We ran DFT-r2SCAN on a Na-for-Zn substitution neighboring a Ga-for-Zn substitution in OZn (C1-symmetric defect with net charge 0) (remark: the defect has a further local mode, which wasn't calculated) and found that its interatomic distance d_Na–O from the defect Na, averaged over 4 adjacent O atoms is 2.182 angstrom and its net spin magnetic moment is 0 μ_B.